conversion of adsorbed CH2CH and adsorbed oxygen into adsorbed CH2C and adsorbed OH on Ru(0001)
functional: RPBE//rev-vdW-DF2
remark: not checked against measurements
ΔEr (each adsorbed species calculated separately): 0.18 eV